DFT results

Calculations on GdLuO3 (space group R3c) with PBEsol, of the electrons alone yield a refr. index of 2.139 and a birefringence Δn of 0.064.
With r²SCAN, of the electrons alone, at long wavelengths, we obtain for BeCO3 (beryllium carbonate) (space group I-4) a refr. index of 1.488 and a birefringence Δn of 0.087.
With r²SCAN, of the electrons alone, at long wavelengths, we obtain for NbFeSb (space group F-43m) a refr. index of 4.694 and a birefringence Δn of 0.000.
With r²SCAN, of the electrons alone, we obtain for Br5GaGe (space group P-1) a refr. index of 1.947 and a birefringence Δn of 0.125.
With r²SCAN, of the electrons alone, we obtain for Br3H2NP (space group P-1) a refr. index of 2.009 and a birefringence Δn of 0.266.
With r²SCAN, of the electrons alone, at long wavelengths, we obtain for zircon-type hafnium silicate a refr. index of 1.925 and a birefringence Δn of 0.053.
Calculations on BeSiO3 (space group Aem2) with HSE06, of the electrons alone, at long wavelengths yield a refr. index of 1.577 and a birefringence Δn of 0.019.
With r²SCAN, of the electrons alone, at long wavelengths, we obtain for B2F8Pb (space group P-3m1) a refr. index of 1.455 and a birefringence Δn of 0.065.
Calculations on Al2H3O6V (space group P212121) with PBEsol+U, of the electrons alone, at long wavelengths yield a refr. index of 1.973 and a birefringence Δn of 0.049.
Calculations on CrF4Sr (space group I4/mcm) with PBE+U, of the electrons alone yield a refr. index of 1.544 and a birefringence Δn of 0.001.
With r²SCAN, of the electrons alone, we obtain for CsPF6 (cesium hexafluorophosphate) (space group R-3m) a refr. index of 1.394 and a birefringence Δn of 0.014.
In the lab, CsPbI3 (phase not stated) shows a refractive index of 2.46 (at 435 nm). Calculations on α-CsPbI3 (space group Pm-3m) with r²SCAN, of the electrons alone, at long wavelengths yield a refr. index of 2.322 and a birefringence Δn of 0.000.